{"formula": "hydroxyl-covered anatase TiO2(001) with a terminal OH density of 4.7 × 10¹⁴ cm⁻²", "case": "surface Ti atom (bonded to 4 O, and to 2 F of the adsorbate; 1.6 Å below the adsorbate-free surface's top heavy atom) beside reacted NF3 (split into NO (with O from the slab, with no bond to the surface) and 3 × F (on Ti)), 0.78 nm⁻² coverage", "xc": "PBEsol ΔSCF on r2SCAN+rVV10 geometries", "remark": "its lab check passed, but had no case like this; the real surface's full reconstruction is left out; other products may be lower; less sure for a transition metal in a compound", "ΔEB(Ti 2p3/2) relative to the substrate line [eV]": 0.16}